DFT results

Br in place of one Mo atom 2.5 Å below the Mo(111) surface by rev-vdW-DF2 → height of Br relative to the top atomic plane of the clean surface -2.51 Å, Δr(Br) relative to the lattice site 0.06 Å, Br–Mo nearest-neighbour distance 2.45 Å, net charge on bromine (Bader partitioning) -0.59 e, maximum relaxation distance of any host atom 0.09 Å
single Br_Al defect 5.8 Å beneath the Al-terminated RuAl(100) surface by rev-vdW-DF2 → height of Br relative to the top atomic plane of the clean surface -5.76 Å, Δr(Br) relative to the lattice site 0.04 Å, Br–Ru nearest-neighbour distance 2.56 Å, Br–Al nearest-neighbour distance 3.02 Å, net charge on bromine (Bader partitioning) -0.22 e, maximum relaxation distance of any host atom 0.12 Å
substitutional Br at a site 2.2 Å below the Ti(0001) surface by rev-vdW-DF2 (remark: magnetic, but relaxed without spin) → height of Br relative to the top atomic plane of the clean surface -2.46 Å, Δr(Br) relative to the lattice site 0.45 Å, Br–Ti nearest-neighbour distance 2.58 Å, net charge on bromine (Bader partitioning) -1.17 e, maximum relaxation distance of any host atom 0.65 Å
Br in place of one Ir atom 4.4 Å below the Ir(111) surface by rev-vdW-DF2 → height of Br relative to the top atomic plane of the clean surface -4.43 Å, Δr(Br) relative to the lattice site 0.26 Å, Br–Ir nearest-neighbour distance 2.57 Å, net charge on bromine (Bader partitioning) 0.05 e, maximum relaxation distance of any host atom 0.12 Å
single Br_Rh defect on a site 4.5 Å under the stepped (211) surface of Rh by rev-vdW-DF2 → height of Br relative to the top atomic plane of the clean surface -4.63 Å, Δr(Br) relative to the lattice site 0.08 Å, Br–Rh nearest-neighbour distance 2.66 Å, net charge on bromine (Bader partitioning) -0.10 e, maximum relaxation distance of any host atom 0.09 Å
single Br_Al defect 5.3 Å beneath the Al-terminated Al<sub>3</sub>Ta(110) surface by rev-vdW-DF2 → height of Br relative to the top atomic plane of the clean surface -5.25 Å, Δr(Br) relative to the lattice site 0.09 Å, Br–Al nearest-neighbour distance 2.81 Å, Br–Ta nearest-neighbour distance 2.83 Å, net charge on bromine (Bader partitioning) -0.87 e, maximum relaxation distance of any host atom 0.20 Å
one bromine atom incorporated at the ruthenium lattice site 4.2 Å below the ruthenium/silicon-terminated (110) surface of RuSi with the CsCl-type structure by rev-vdW-DF2 → height of Br relative to the top atomic plane of the clean surface -3.91 Å, Δr(Br) relative to the lattice site 0.33 Å, Br–Si nearest-neighbour distance 2.63 Å, Br–Ru nearest-neighbour distance 2.65 Å, net charge on bromine (Bader partitioning) -0.44 e, maximum relaxation distance of any host atom 0.34 Å
single Br_Si defect 3.1 Å beneath the Si-terminated PtSi(011) surface, lattice constants ordered b < a < c by rev-vdW-DF2 → height of Br relative to the top atomic plane of the clean surface -2.94 Å, Δr(Br) relative to the lattice site 0.28 Å, Br–Pt nearest-neighbour distance 2.61 Å, Br–Si nearest-neighbour distance 3.12 Å, net charge on bromine (Bader partitioning) -0.16 e, maximum relaxation distance of any host atom 0.64 Å
Br in place of one Co atom 1.9 Å below the Co/Si-terminated CoSi2(110) surface by rev-vdW-DF2 (remark: metastable, as the impurity lies over 1 eV lower away from the site) → height of Br relative to the top atomic plane of the clean surface -1.33 Å, Δr(Br) relative to the lattice site 0.60 Å, Br–Si nearest-neighbour distance 2.65 Å, net charge on bromine (Bader partitioning) -0.61 e, maximum relaxation distance of any host atom 1.05 Å
Br substituting for one Ni atom 2.0 Å beneath the (111) surface of ferromagnetic Ni by rev-vdW-DF2 → height of Br relative to the top atomic plane of the clean surface -2.02 Å, Δr(Br) relative to the lattice site 0.03 Å, Br–Ni nearest-neighbour distance 2.49 Å, net charge on bromine (Bader partitioning) -0.24 e, change in the slab's magnetic moment -1.5 μB, maximum relaxation distance of any host atom 0.19 Å
Br in place of one Al atom in the top plane of the Al/Sc-terminated Al3Sc(111) surface, Br relaxes off the site by rev-vdW-DF2 (remark: metastable, as the impurity lies lower away from the site) → height of Br relative to the top atomic plane of the clean surface 1.03 Å, Δr(Br) relative to the lattice site 1.04 Å, Br–Sc nearest-neighbour distance 2.98 Å, Br–Al nearest-neighbour distance 3.24 Å, net charge on bromine (Bader partitioning) -0.74 e, maximum relaxation distance of any host atom 0.23 Å
one bromine atom incorporated on the molybdenum sublattice of Mo<sub>3</sub>Si at 0.6 Å below the silicon-terminated (110) face, bromine relaxes away from the ideal site by rev-vdW-DF2 (remark: metastable, as the impurity lies lower away from the site) → height of Br relative to the top atomic plane of the clean surface 0.74 Å, Δr(Br) relative to the lattice site 2.03 Å, Br–Mo nearest-neighbour distance 2.78 Å, Br–Si nearest-neighbour distance 2.79 Å, net charge on bromine (Bader partitioning) -0.44 e, maximum relaxation distance of any host atom 0.14 Å
substitutional Br at a site 2.3 Å below the Ru(10-11) surface by rev-vdW-DF2 (remark: metastable, as the impurity lies over 1 eV lower away from the site) → height of Br relative to the top atomic plane of the clean surface -1.85 Å, Δr(Br) relative to the lattice site 0.46 Å, Br–Ru nearest-neighbour distance 2.43 Å, net charge on bromine (Bader partitioning) -0.13 e, maximum relaxation distance of any host atom 0.22 Å
substitutional Br on one Si site 2.5 Å below the Si-terminated (112) surface of tetragonal MoSi<sub>2</sub> by rev-vdW-DF2 → height of Br relative to the top atomic plane of the clean surface -2.38 Å, Δr(Br) relative to the lattice site 0.10 Å, Br–Mo nearest-neighbour distance 2.57 Å, Br–Si nearest-neighbour distance 2.73 Å, net charge on bromine (Bader partitioning) -0.51 e, maximum relaxation distance of any host atom 0.46 Å
substitutional Br at a site 2.3 Å below the Pt(111) surface by rev-vdW-DF2 → height of Br relative to the top atomic plane of the clean surface -1.99 Å, Δr(Br) relative to the lattice site 0.41 Å, Br–Pt nearest-neighbour distance 2.58 Å, net charge on bromine (Bader partitioning) 0.14 e, maximum relaxation distance of any host atom 0.20 Å
Br in place of one Al atom 2.7 Å below the Al-terminated γ-TiAl(110) surface, indices of the four-atom cell by rev-vdW-DF2 → height of Br relative to the top atomic plane of the clean surface -2.75 Å, Δr(Br) relative to the lattice site 0.37 Å, Br–Ti nearest-neighbour distance 2.66 Å, Br–Al nearest-neighbour distance 2.87 Å, net charge on bromine (Bader partitioning) -0.98 e, maximum relaxation distance of any host atom 0.14 Å